Simulation summary

orthorhombic Rb2CrSe3 (space group Cmcm) | r2SCAN meta-GGA | energy of antiparallel relative to parallel spins with identical cell and atomic positions: 17.0 meV per magnetic atom | change in ferromagnetic stabilization energy per 1% increase in volume: -0.31 meV per magnetic atom | FM/AFM ratio of local magnetic moment magnitudes: 1.00 | (V_↑↑ − V_↑↓)/V_↑↓: -0.12 %
tetragonal Ni4Pd (space group I4/mmm) | r2SCAN meta-GGA | magnetic moment per atom: 0.65 μB per atom
tetragonal CuGa3As2Te2 (space group P-4m2) | HSE06+D3 | volume: 24.1 Å³ per atom
tetragonal ordered Cd0.5Zn0.5Te (space group P-4m2) | HSE06+D3 | ΔEf: -0.49 eV atom⁻¹